{"compound": "cubic GaSb", "system": "Ag_Ga center", "method": "r2SCAN+rVV10", "remark": "this charge state isn't settled", "distance from the Ag atom to its nearest neighbour, Sb (charge 0) [Å]": 2.63, "displacement of the Ag atom from the lattice site (charge 0) [Å]": 0.06}
{"compound": "bare rutile SnO2(110)", "system": "ordered monolayer of the thiol C7H8S (R-SH → RS* + H*, R = benzyl, H* on a surface anion), 3.11 molecules per nm², 2 per cell", "method": "rev-vdW-DF2", "remark": "this kind of calculation missed its lab check; sensitive to the slab's thickness; such changes were mostly too negative", "change in work function on coating (the step in the vacuum level, with no band bending) [eV]": -1.33}
{"compound": "amorphous oxide with a metal composition of In:Ga:Zn = 3:1:2", "system": "O atom (bonded to 1 In and 2 Ga; 2.60 Å from the defect) at interstitial H (charge -1; as a hydroxyl; nearest metals Ga at 2.4 Å, Ga at 2.5 Å, In at 2.6 Å, In at 2.7 Å and Zn at 3.2 Å)", "method": "DFT-r2SCAN", "remark": "not checked against measurements; a learned potential made the glass; it may ionize in a larger cell; metals trap two of the electrons, and in HSE06 such forms are almost never as stable as charge +1; without the cell's charged background, about 0.2 eV higher per unit of positive charge; with the core hole its sign may differ", "initial-state O 1s binding-energy shift (relative to its element's mean in the defect-free film) [eV]": 0.58, "initial-state O 1s binding-energy shift (relative to the same atom without the defect) [eV]": -0.16}
{"compound": "NiAl (CsCl-type) Σ7(321)[-111] STGB with Ti substituted for Ni", "system": "solute coverage of 1.09 nm⁻²", "method": "LAK + Landauer transport", "remark": "the same calculation in r2SCAN missed its lab check on pure metals' clean boundaries; may not be converged", "specific resistance added to the clean boundary's [fΩ m²]": 0.184, "specific resistance [fΩ m²]": 0.975, "mean electron reflection probability [%]": 50.4, "Landauer conductance per area [×10¹⁵ S/m²]": 0.5171}
{"compound": "α-Al2O3", "space_group": "#167", "system": "Rh_Al center, charge +1, spin 1/2, about C1 symmetry, nucleus: O with 3 Al at 1.86 to 2.00 Å and 1 Rh at 1.95 Å, 1.95 Å from the atom with the most spin", "method": "r2SCAN on HSE06 geometries", "quadrupole coupling eQVzz/h of ¹⁷O [MHz]": -4.74, "net spin on the atom (in its Voronoi cell) [electrons]": 0.055}
{"compound": "rutile TiO2", "space_group": "#136", "system": "Mn_Ti center, charge 0, spin 3/2, about D2h symmetry, nucleus: Ti with 6 O at 1.93 to 1.99 Å, 2.93 Å from the atom with the most spin, mean of 2 alike", "method": "r2SCAN on HSE06 geometries", "net spin on the atom (in its Voronoi cell) [electrons]": 0.006}
{"compound": "near-interfacial Ga_i defect in an a-Al2O3/a-InGaZn4O7 stack", "system": "on the amorphous Al2O3 side of interface 1 at 0.2 Å, 4 O neighbours in the +3 state and 3 O + 2 Zn in the +1 state", "method": "TASK", "remark": "one site in one model; one charge is only metastable; includes a wider rearrangement of the stack; the defect moves or rebonds away from this site; not converged with the cell's size; its depth differs with its charge; the same calculation in HSE06 missed its lab check", "transition level above valence band of amorphous InGaZn4O7 (+3/+2) [eV]": 2.64}
{"compound": "H-saturated Si(001)-(2×1) with in-plane strain εxx = εyy = −1.5%", "system": "neutral In atom on Si's site, calculated in a cell of 2.29 square nanometers", "method": "r2SCAN+rVV10", "change in the cell's outward dipole (with In in the sixth atomic layer, from the slab with In in the ninth atomic layer) [e Å]": -0.09, "change in the cell's outward dipole (with In in the top atomic layer, without that site's H, from the slab with In in the ninth atomic layer) [e Å]": 0.13}
{"compound": "3C-SiC", "space_group": "#216", "system": "Cu_Si center, 3C polytype, charge 0, spin 3/2, about Td symmetry, nucleus: C with 4 Si at 1.88 to 1.89 Å, 4.76 Å from the atom with the most spin, mean of 12 alike", "method": "DFT-HSE06", "isotropic ¹³C hyperfine coupling a [MHz]": 3.96, "axial ¹³C hyperfine coupling b (A∥ = a + 2b) [MHz]": 1.33, "net spin on the atom (in its Voronoi cell) [electrons]": 0.034, "net s spin on the atom (in its PAW sphere) [electrons]": 0.002, "net p spin on the atom (in its PAW sphere) [electrons]": 0.020}
{"compound": "interstitial O in amorphous In-Ga oxide (In:Ga = 1:2)", "system": "charge -1, with O bonded to Ga at 2.02 Å, In at 2.09 Å, In at 2.11 Å", "method": "DFT-r2SCAN", "remark": "a learned potential made the glass", "Bader charge of that O [e]": -1.00}
{"compound": "B1 MgO in which 1 Mg atoms are replaced by Al and 1 more by Li, in 16 formula units", "system": "energetically most favorable arrangement found, stress-free cell (I4/mmm)", "method": "DD-PBE0 on r2SCAN+rVV10 geometries", "remark": "not checked against measurements", "calculated band gap [eV]": 8.26}
{"compound": "amorphous In-Ga oxide (In:Ga = 3:1)", "system": "O atom (neighbours Ga at 1.83 Å (which has 5 O), Ga at 1.99 Å (6 O), In at 2.14 Å (5 O), In at 2.36 Å (5 O); 2.85 Å from the defect) at an O vacancy (charge 0; the missing O was bonded to 4 In; nearest metals In at 1.7 Å, In at 2.3 Å, In at 2.6 Å, In at 2.7 Å and Ga at 2.9 Å), 1 eV broadening, energy scale calibrated to ZnO's measured peak", "method": "LAK with a full core hole on r2SCAN geometries", "remark": "such values missed their lab check; a learned potential made the glass; it may ionize in a larger cell", "onset of the O K-edge absorption (where the cross-section reaches 0.25 Mb) [eV]": 532.19, "centroid of the O K-edge absorption (over 528 to 548 eV) [eV]": 538.73, "peak energy of the O K-edge absorption (1st of 3 peaks) [eV]": 534.7, "peak energy of the O K-edge absorption (2nd of 3 peaks) [eV]": 537.1, "peak energy of the O K-edge absorption (3rd of 3 peaks) [eV]": 541.6}